First-principles data

C21H15N3O in P-1
functional: r²SCAN+rVV10
electrons per atom (filled shells, C 2p): 2.7
band centre from the valence band top (filled shells, C 2p): -5.11 eV
electrons per atom (filled shells, H 1s): 0.7
band centre from the valence band top (filled shells, H 1s): -5.91 eV
electrons per atom (filled shells, O 2p): 4.2
band centre from the valence band top (filled shells, O 2p): -4.84 eV

Sr3Ag7Ga2 in R-3m
functional: r²SCAN
states at the Fermi level: 0.53 per eV per atom